Simulation summary

Within LDA, Cs2TeN2 (R-3m, no. 166) is found to have a direction-averaged hole mass m_h (harmonic mean) of 1.114 m_0, a G_VRH of 6.77 GPa, an E_Hill of 17.78 GPa, a second-order elastic constant C11 of 22.63 GPa and a second-order elastic constant C12 of 14.30 GPa. Within r²SCAN+D4, Cs2GaCl5 (I4mm, no. 107) (in the unit cell of Cs2InCl5) is found to have an ε_s of 5.4. Within HSE06, TaNiSi (F-43m, no. 216) (at 10 GPa) is found to have a calculated E_gap of 0.00 eV. Ti6AlSi (P-6m2, no. 187) was studied in LDA (VWN), where its DOS near E_F (about ±0.2 eV) equals 0.801 states/eV per atom. Within PBEsol, TlGa3Al2As6 (P3m1, no. 156) is found to have a bulk modulus K of 64 GPa. Within PBEsol, ordered VMoS0.5Se3.5 (P3m1, no. 156) (remark: doubtful: it includes the strain energy of another functional's geometry) is found to have a heat of formation of -0.73 eV/atom. Within PBEsol, ordered In0.8Al0.2P0.2As0.8 (R3m, no. 160) (ε_[11-20] = -2%, uniaxial) is found to have a lowest optical phonon frequency at Γ (imaginary shown as negative) of 32.01 cm^-1. Within HSE06, chalcopyrite ZnGeAs2 ((001) in-plane biaxial strain of +2.4%) is found to have a calculated lowest direct band-gap energy E_dir of 0.700 eV, an elastic strain energy of 8.640 meV atom⁻¹ and a ⟨σ_∥⟩ (tension positive) of 2.450 GPa. Experimentally, unstrained ZnGeAs2 (I-42d) has a band gap of 1.15 eV.